Simulation summary

| crystal | symmetry | system | method | remark | a_iso(¹⁹F) [MHz] | axial component b of the fluorine-19 hyperfine interaction (A∥ = a_iso + 2b) [MHz] |
|---|---|---|---|---|---|---|
| 4H-carborundum | P63mc | fluorine-for-carbon substitution complexed with a scandium-for-silicon substitution, 4H polytype, charge +1, spin 1/2, on the hexagonal site of C and the quasi-cubic site of Si, about Cs symmetry, nucleus: F with 2 Si at 1.88 to 1.89 Å and 1 Sc at 2.12 Å, part of the defect, 2.66 Å from the atom with the most spin | HSE | in a test radical the isotropic part was over 25% off the all-electron value | 819 | 80.2 |